- antipolar orthorhombic (Pbca) Hf0.5Zr0.5O2 with Li on 6.25% of the cation sites and compensating vacancies on 4.69% of the O sites, stress-free, one quasi-random Hf15Zr15Li2O61 cell: r2SCAN+rVV10 (remark: not checked against measurements; the polar phase is strongly distorted) ΔE relative to the polar Pca2_1 phase -6.9 meV per formula unit
- Al,H-codoped monoclinic Hf0.5Zr0.5O2 (P21/c) with Al on 6.25% of cation sites and H on 3.12% of anion sites, cell and ions relaxed to zero stress, single Hf15Zr15Al2O62H2 SQS cell: HSE06 on r2SCAN+rVV10 geometries (remark: not checked against measurements) ΔE relative to the polar Pca2_1 phase -58.0 meV per formula unit
- tetragonal (P42/nmc) Hf0.5Zr0.5O2 co-doped with 3.12 at.% Ca and 6.25 at.% Ta (cation basis), cell and ions relaxed to zero stress, single Zr15Hf14Ta2CaO64 SQS cell: r2SCAN+rVV10 (remark: this method missed its lab check; the tetragonal cell is distorted, and is tetragonal only on average) ΔE relative to the polar Pca2_1 phase 40.4 meV per formula unit
- tetragonal (P42/nmc) HfO2 with Sr on 6.25% of the cation sites and W on 6.25% of the cation sites, stress-free, one quasi-random Hf28Sr2W2O64 cell: r²SCAN (remark: the same calculation in r2SCAN+rVV10 missed its lab check; the tetragonal cell is distorted, and is tetragonal only on average) ΔE relative to the polar Pca2_1 phase 3.8 meV per formula unit
- La,Cl-codoped monoclinic Hf0.5Zr0.5O2 (P21/c) with La on 6.25% of cation sites and Cl on 3.12% of anion sites, cell and ions relaxed to zero stress, single Hf15Zr15La2O62Cl2 SQS cell: r²SCAN (remark: not checked against measurements) ΔE relative to the polar Pca2_1 phase -49.4 meV per formula unit
- Pbca-phase Hf0.5Zr0.5O2:Si (Si on 3.12% of cation sites) containing uncompensated vacancies on 3.12% of O sites, cell and ions relaxed to zero stress, single Zr16Hf15SiO62 SQS cell: r2SCAN+rVV10 (remark: not checked against measurements; an electronic state is unsure) ΔE relative to the polar Pca2_1 phase -3.5 meV per formula unit
- Mg/Mo-codoped ZrO2 in the antipolar Pbca phase, 6.25 cation% Mg and 6.25 cation% Mo, cell and ions relaxed to zero stress, single Zr28Mg2Mo2O64 SQS cell: r2SCAN+rVV10 (remark: not checked against measurements) ΔE relative to the polar Pca2_1 phase -5.6 meV per formula unit
- HfO2 with the monoclinic P21/c structure, Li acceptors on 6.25% of the cation sublattice, O-site vacancies (4.69%) providing charge compensation, cell and ions relaxed to zero stress, single Hf30Li2O61 SQS cell: GGA-PBEsol (remark: not checked against measurements) ΔE relative to the polar Pca2_1 phase -53.9 meV per formula unit
- P42/nmc-phase HfO2 whose cation sites are 6.25% Ag and whose O sites are 4.69% vacant, the vacancies compensating the dopant, cell and ions relaxed to zero stress, single Hf30Ag2O61 SQS cell: LDA (remark: the same calculation in r2SCAN+rVV10 missed its lab check; the tetragonal cell is distorted, and is tetragonal only on average) ΔE relative to the polar Pca2_1 phase -19.9 meV per formula unit
- Y,Cl-codoped monoclinic ZrO2 (P21/c) with Y on 3.12% of cation sites and Cl on 1.56% of anion sites, cell and ions relaxed to zero stress, single Zr31YO63Cl SQS cell: HSE06 on r2SCAN+rVV10 geometries (remark: not checked against measurements) ΔE relative to the polar Pca2_1 phase -62.7 meV per formula unit
- Al,Si-codoped t-ZrO2 (P42/nmc) with 6.25% Al and 3.12% Si on the cation sublattice and 1.56% of O sites vacant for charge compensation, cell and ions relaxed to zero stress, single Zr29Al2SiO63 SQS cell: r2SCAN+rVV10 (remark: this method missed its lab check; the polar phase is strongly distorted) ΔE relative to the polar Pca2_1 phase -35.5 meV per formula unit
- La-doped t-HfO2 (P42/nmc) with 6.25% cation substitution, 1.56% charge-compensating and 1.56% uncompensated O vacancies per O site, cell and ions relaxed to zero stress, single Hf30La2O62 SQS cell: GGA-PBEsol (remark: the same calculation in r2SCAN+rVV10 missed its lab check; the tetragonal cell is distorted, and is tetragonal only on average) ΔE relative to the polar Pca2_1 phase 26.1 meV per formula unit
- Al,Gd-codoped t-Hf0.5Zr0.5O2 (P42/nmc) with 3.12% Al and 3.12% Gd on the cation sublattice and 1.56% of O sites vacant for charge compensation, cell and ions relaxed to zero stress, single Hf15Zr15AlGdO63 SQS cell: r2SCAN+rVV10 (remark: this method missed its lab check) ΔE relative to the polar Pca2_1 phase 9.9 meV per formula unit
- monoclinic (P21/c) ZrO2 with Tb on 18.8% of the cation sites and compensating vacancies on 4.69% of the O sites, stress-free, one quasi-random Zr26Tb6O61 cell: r²SCAN (remark: not checked against measurements; the polar phase is strongly distorted; a more distorted form of the stress-free polar phase is lower) ΔE relative to the polar Pca2_1 phase -22.5 meV per formula unit
- tetragonal (P42/nmc) HfO2 with Y on 12.5% of the cation sites and compensating vacancies on 3.12% of the O sites, with the dopants filling adjacent cation planes in turn, normal to the polar phase's c axis, stress-free, Hf28Y4O62 cell: r2SCAN+rVV10 (remark: this method missed its lab check; a more distorted form of the stress-free polar phase is lower; the tetragonal cell is distorted, and is tetragonal only on average) ΔE relative to the polar Pca2_1 phase -28.4 meV per formula unit
- antipolar orthorhombic (Pbca) Hf0.5Zr0.5O2 with Se on 3.12% of the anion sites, cell and ions relaxed to zero stress, single Hf16Zr16O62Se2 SQS cell: HSE06 on r2SCAN+rVV10 geometries (remark: not checked against measurements) ΔE relative to the polar Pca2_1 phase -15.9 meV per formula unit